crystal	system	theory	remark	result
a-SiO2 (4.1 OH/nm²)	C atom (in C5H13O2Si; bonded to 3 H and C) of the adsorbed product of the step O-H* + Si(nPr)(OMe)3 → O-Si(nPr)(OMe)2* + MeOH, at a coverage of 0.69/nm²	PBEsol ΔSCF on r2SCAN+rVV10 geometries	its lab check passed, but had no case like this; one small patch, and a learned potential made the glass; the surface is metastable, as it has a lower form; the product may have lower forms	C 1s core-electron binding energy (CEBE) from the adsorbate-free substrate's vacuum level on a scale anchored to one measured line 290.68 eV
gas-phase electron-impact dissociative ionization CHF2CF2CH2F + e⁻ → H⁺ + CHF2CF2CHF + 2e⁻	parent molecule: 1,1,2,2,3-pentafluoropropane	CCSD(T)//ωB97X-D3(BJ)	-	thermodynamic energy threshold E_thr at 0 K 17.93 eV